Task: estimate the HSE06//r2SCAN+rVV10 result for the reaction O(surface) + 2 HF(g) → 2 F(surface) + H2O(g) on rutile SnO2 with 0.8 substitutions per nm² (2 F for one O) on its originally clean (110) facet (1.29 nm² surface cell) (remark: not checked against measurements; sensitive to the slab's thickness).
Answer: coverage-averaged reaction energy, 0 → this coverage -1.90 eV

Q: What does rev-vdW-DF2//r2SCAN+rVV10 give for the reaction H(g) → H(surface) on H-covered 4H-SiC(11-20) (bare starting surface, 7.5 H nm⁻²) (1.07 nm² surface cell) (remark: r2SCAN+rVV10 missed its lab check on metals)?
A: The coverage-averaged reaction energy, 0 → this coverage is -3.64 eV.

Task: estimate the RPBE//r2SCAN+rVV10 result for the reaction HBr(g) → HBr(surface, split or whole) on hexagonal La2O3(0001) dosed from the pristine state to 5.8 adsorbed HBr per nm² (1.20 nm² surface cell) (remark: not checked against measurements; a rebuilt layer, which a real surface needn't reach).
Answer: coverage-averaged reaction energy, 0 → this coverage -1.34 eV and coverage-averaged reaction energy, 3.3 nm⁻² → this coverage -0.95 eV

Task: estimate the rev-vdW-DF2//r2SCAN+rVV10 result for the reaction H2O(g) → O(surface) + H2(g) on clean Ag(100) surface after uptake of 18.1 O atoms/nm² (1.33 nm² surface cell) (remark: r2SCAN+rVV10 missed its lab check; a rebuilt layer, which a real surface needn't reach; the slab may be too thin).
Answer: coverage-averaged reaction energy, 0 → this coverage 1.99 eV

Task: estimate the rev-vdW-DF2//r2SCAN+rVV10 result for the reaction 1/2 Br2(g) → Br(surface) on bare 2×2-reconstructed Si(111) containing adatoms and rest atoms, following bromine adsorption to 5.2 × 10¹⁴ cm⁻² (1.53 nm² surface cell) (remark: r2SCAN+rVV10 missed its lab check on metals; a rebuilt layer, which a real surface needn't reach).
Answer: coverage-averaged reaction energy, 0 → this coverage -2.19 eV and coverage-averaged reaction energy, 3.9 nm⁻² → this coverage -2.13 eV

Q: What does r2SCAN+rVV10 give for the reaction HCl(g) → HCl(surface, split or whole) on rearranged configuration of a-Ta2O5 with surface OH after HCl adsorption at 6.3 molecules/nm² (1.27 nm² surface cell) (remark: not checked against measurements; a rebuilt layer, which a real surface needn't reach; one patch of a glass that a learned potential made; the starting surface has a lower form)?
A: The coverage-averaged reaction energy, 0 → this coverage is -0.90 eV and the coverage-averaged reaction energy, 4.7 nm⁻² → this coverage is -0.53 eV.

Task: estimate the r2SCAN+rVV10 result for the reaction NH2(surface) + HBr(g) → Br(surface) + NH3(g) on AlN(10-10) with NH2 singly capping each uppermost Al and H singly capping each uppermost N, 6.5 NH2 per nm² of which are substituted by Br (0.93 nm² surface cell) (remark: not checked against measurements).
Answer: coverage-averaged reaction energy, 0 → this coverage -0.62 eV and coverage-averaged reaction energy, 4.3 nm⁻² → this coverage -0.15 eV

Q: What does RPA@PBEsol//r2SCAN+rVV10 give for the reaction O(surface) + H2S(g) → S(surface) + H2O(g) on initially bare α-Al2O3(1-102), after replacing 1.6 O per nm² by S (1.22 nm² surface cell) (remark: not checked against measurements)?
A: The coverage-averaged reaction energy, 0 → this coverage is 0.70 eV.

Q: What does HSE06//r2SCAN+rVV10 give for the reaction HF(g) → HF(surface, split or whole) on SrTiO3(001) (tetragonal, SrO-terminated), bare before adsorption of 2.5 HF per nm² (1.21 nm² surface cell) (remark: not checked against measurements)?
A: The coverage-averaged reaction energy, 0 → this coverage is -2.07 eV and the coverage-averaged reaction energy, 0.8 nm⁻² → this coverage is -2.02 eV.

Q: What does r2SCAN+rVV10 give for the reaction NH2(surface) + 1/2 F2(g) → F(surface) + 1/2 N2(g) + H2(g) on β-Si3N4(10-10) with 4.5 NH2 and 4.5 NH per nm², in which F has replaced 4.5 NH2 per nm² (1.32 nm² surface cell) (remark: not checked against measurements)?
A: The coverage-averaged reaction energy, 0 → this coverage is -2.85 eV.

Task: estimate the rev-vdW-DF2//r2SCAN+rVV10 result for the reaction 1/2 F2(g) → F(surface) on clean Au(111) surface after uptake of 4.6 F atoms/nm² (0.87 nm² surface cell) (remark: r2SCAN+rVV10 missed its lab check).
Answer: coverage-averaged reaction energy, 0 → this coverage -1.67 eV and coverage-averaged reaction energy, 3.4 nm⁻² → this coverage -1.61 eV

Task: estimate the RPBE//r2SCAN+rVV10 result for the reaction 1/2 S2(g) → S(surface) on initially bare Rh(100), after adsorbing 7.0 S per nm² (1.15 nm² cell) (remark: r2SCAN+rVV10 missed its lab check; its electronic state is in doubt; r2SCAN+rVV10's magnetism here may be an artefact).
Answer: coverage-averaged reaction energy, 0 → this coverage -2.91 eV and coverage-averaged reaction energy, 3.5 nm⁻² → this coverage -2.73 eV